Within HSE06, a Sn dopant on a Sb site (Sn$_{\mathrm{Sb}}$) (site 4 of 4) in In$_{7}$As$_{3}$Sb$_{4}$ (R3m) (8.33% Sn-doped) is found to have a theoretical gap between filled and empty levels of 0.000 eV. Within r2SCAN, a neutral Rh antisite on the Sb site (Rh$_{\mathrm{Sb}}$) in Nb$_{2}$Rh$_{2}$InSb (I$\bar{4}$2d) (supercell size: 24 atoms) is found to have a theoretical gap between filled and empty levels of 0.000 eV. Ba$_{4}$Mg$_{2}$AsO$_{5}$ (C2) (closely spaced impurity pair) was studied in LDA (remark: doubtful: the moment doesn't fit the electron count, so bands are partly filled on this k-mesh), where its theoretical gap between filled and empty levels equals 0.000 eV. A Cu dopant on a Mo site (Cu$_{\mathrm{Mo}}$) in α-MoTe$_{2}$ (1 out of 8) was studied in HSE06, where its theoretical gap between filled and empty levels equals 0.000 eV. Within rVV10, a neutral Mo interstitial (Mo$_{\mathrm{i}}$) in Mo$_{2}$VReTe$_{8}$ (Imm2) (supercell size: 24 atoms) (remark: doubtful: the moment doesn't fit the electron count, so bands are partly filled on this k-mesh) is found to have a theoretical gap between filled and empty levels of 0.000 eV. Within PBEsol, Ru substituting for Cd in CdAs2 (I4122) (1 in 8) (remark: doubtful: the moment doesn't fit the electron count, so bands are partly filled on this k-mesh) is found to have a theoretical gap between filled and empty levels of 0.000 eV. Ni substituting for Fe in ε-FeSi (P213) (1 in 16) was studied in TASK (remark: doubtful: the moment doesn't fit the electron count, so bands are partly filled on this k-mesh), where its theoretical gap between filled and empty levels equals 0.000 eV. A neutral Hg interstitial (Hg$_{\mathrm{i}}$) in CdHg$_{4}$Zn$_{3}$Te$_{8}$ (Cmm2) (supercell size: 32 atoms) was studied in TM, where its theoretical gap between filled and empty levels equals 0.000 eV. Within optB88-vdW, a Ge dopant on an Al site (Ge$_{\mathrm{Al}}$) in ScIn$_{2}$AlN$_{4}$ (P2/m) (1 out of 4) is found to have a theoretical gap between filled and empty levels of 0.000 eV. CuHg2GaTe4 (I-4) was studied in r2SCAN, where its theoretical gap between filled and empty levels equals 0.034 eV. Within DD-r²SCANH, a neutral In vacancy (V$_{\mathrm{In}}$) in InGaF$_{6}$ (P$\bar{3}$1c) (supercell size: 48 atoms) is found to have a theoretical gap between filled and empty levels of 6.081 eV, a net spin moment of the cell of 3 μB and a largest spin moment on one atom of 0.507 μB. Within HSE06, a Cr dopant on a vanadium site (Cr$_{\mathrm{V}}$) in CaV$_{2}$O$_{6}$ (C2/m) (25% Cr-doped) is found to have a theoretical gap between filled and empty levels of 3.226 eV, a net spin moment of the cell of 1 μB and a largest spin moment on one atom of 0.854 μB. A neutral As interstitial in Ga4Al4P5As3 (Pmm2) (32-atom cell) was studied in rSCAN (remark: doubtful: the cell, or its vacuum, may be too small for this result), where its theoretical gap between filled and empty levels equals 0.000 eV. Br substituting for Ge (site 1 of 2) in Ge (P43212) (1 in 48) was studied in PBEsol, where its theoretical gap between filled and empty levels equals 0.000 eV. A neutral Se vacancy (V$_{\mathrm{Se}}$) (site 2 of 4) in Pb$_{6}$SnSe$_{4}$Te$_{3}$ (Cm) (supercell size: 42 atoms) was studied in SOGGA11-X, where its theoretical gap between filled and empty levels equals 1.598 eV. A Tl dopant on an Al site (Tl$_{\mathrm{Al}}$) in Ta$_{3}$Al$_{2}$C (P4$_{1}$32) (1 out of 16) was studied in r²SCAN+rVV10, where its theoretical gap between filled and empty levels equals 0.000 eV. Cl substituting for O in Ra2FeTaO6 (Fm-3m) (1 in 24) was studied in CAM-B3LYP (remark: not the ground state), where its theoretical gap between filled and empty levels equals 2.697 eV, its net spin moment of the cell equals 19 μB and its largest spin moment on one atom equals 4.137 μB. A neutral Sn antisite on the Ge site (Sn$_{\mathrm{Ge}}$) (site 3 of 3) in SnGe$_{3}$S$_{2}$Se$_{2}$ (R3m) (supercell size: 32 atoms) was studied in HISS, where its theoretical gap between filled and empty levels equals 0.140 eV. Al substituting for Cd in Cd2Sn2AsSb3 (C2) (1 in 8) was studied in HSE06, where its theoretical gap between filled and empty levels equals 0.000 eV. Within r²SCANh, a Ta dopant on a Fe site (Ta$_{\mathrm{Fe}}$) (site 2 of 2) in orthorhombic FeSi$_{2}$ (1 out of 16) is found to have a theoretical gap between filled and empty levels of 1.063 eV, a net spin moment of the cell of 1 μB and a largest spin moment on one atom of 1.375 μB. Within PBEsol, a Co dopant on a Ta site (Co$_{\mathrm{Ta}}$) in Zn$_{3}$Ta$_{2}$O$_{8}$ (C2/c) (1 out of 4) is found to have a theoretical gap between filled and empty levels of 0.153 eV. Within HSE06, a neutral Ag interstitial in ZrPdSi (Pnma) (24-atom cell) is found to have a theoretical gap between filled and empty levels of 0.000 eV. Within optB88-vdW, HfPt$_{4}$S$_{2}$Se$_{8}$ (P$\bar{3}$m1) is found to have a theoretical gap between filled and empty levels of 0.179 eV. A Sb dopant on a Bi site (Sb$_{\mathrm{Bi}}$) (6-fold site) in pilsenite (Bi$_{4}$Te$_{3}$) (R$\bar{3}$m) (25% Sb-doped) was studied in PBEsol, where its theoretical gap between filled and empty levels equals 0.000 eV.